[r2SCAN meta-GGA] monoclinic Y2MgPdO5 (Pc): total magnetic moment per atom = 0.0 μ_B/atom
[r2SCAN meta-GGA] orthorhombic SrMg2O3 (Cmcm): total magnetic moment per atom = 0.0 μ_B/atom
[r2SCAN meta-GGA] Ti5Mn3Co2 (R-3m): total magnetic moment per atom = 0.0 μ_B/atom
[r2SCAN meta-GGA] Cr3PoTe3 (Cm): total magnetic moment per atom = 1.4 μ_B/atom